Formula & Symmetry & Theory & Interlayer d-spacing of the bulk [angstrom] & Shortest interatomic distance between layers [angstrom] \\
\hline
TaNi2Se2S & P21/m & r²SCAN+rVV10 & 6.13 & 3.44 \\
ErISe & Pmmn & r²SCAN+rVV10 & 8.83 & 4.18 \\